rhombohedral Ge3Pt5Si2Ti5 (R3m), +1.2% biaxial strain in the (0001) plane; GGA-PBEsol; hole mass (harmonic mean over directions): 0.678 m_e; energy relative to the unstrained cell: 4.594 meV/atom; mean in-plane stress, positive in tension: 3.684 GPa
monoclinic C3GeO8 (C2), +2% uniaxial strain along [100]; mBJ; hole mass (harmonic mean over directions): 2.696 m_e
trigonal Ga3InSSe3 (P3m1), +2% biaxial strain in the (0001) plane; PBE+D3(BJ); hole mass (harmonic mean over directions): 0.167 m_e; energy relative to the unstrained cell: 6.029 meV/atom; mean in-plane stress, positive in tension: 1.879 GPa
rorisite (CaClF), +3.6% biaxial strain in the (100) plane; GGA-PBE (remark: doubtful); hole mass (harmonic mean over directions): 6.676 m_e
orthorhombic GeLi2S3 (Cmc21); DFT-LDA; hole mass (harmonic mean over directions): 0.652 m_e
Hf3Si3N8 (R3); r2SCAN+rVV10; hole mass (harmonic mean over directions): 1.536 m_e
monoclinic magnesium cadmium oxide (Mg5CdO6) (C2/m); MS2 (remark: doubtful); hole mass (harmonic mean over directions): 2.886 m_e
rhombohedral lithium indium oxide (LiInO2) (R-3m); GGA-PBEsol (remark: doubtful); hole mass (harmonic mean over directions): 1.115 m_e
monoclinic Al4As5Ga4P3 (Pm), +0.8% uniaxial strain along [010]; GGA-PBEsol; hole mass (harmonic mean over directions): 0.234 m_e; energy relative to the unstrained cell: 0.502 meV/atom; uniaxial stress, positive in tension: 0.922 GPa
HfSnO4 (R-3m); TPSS; hole mass (harmonic mean over directions): 1.090 m_e
Al3P3N8 (P-6); r2SCAN meta-GGA (remark: doubtful); hole mass (harmonic mean over directions): 0.953 m_e
hexagonal calcium zinc oxide (CaZnO2) (P-6m2); GGA-PBE; hole mass (harmonic mean over directions): 1.171 m_e; shear modulus (Hill average): 34.36 GPa; Young's modulus (Hill average): 92.57 GPa; elastic constant C11: 130.5 GPa; elastic constant C12: 100.9 GPa
rhombohedral Al5BN6 (R3); TPSS; hole mass (harmonic mean over directions): 0.679 m_e
rhombohedral AsCa3O8P (R3m), +3% uniaxial strain along [11-20]; GGA-PBE; hole mass (harmonic mean over directions): 2.708 m_e
demicheleite-(Cl) (BiClS); r2SCAN+D3(BJ); hole mass (harmonic mean over directions): 0.771 m_e
rhombohedral indium gallium oxide (InGaO3) (R32); GGA-PBE (remark: doubtful); hole mass (harmonic mean over directions): 2.203 m_e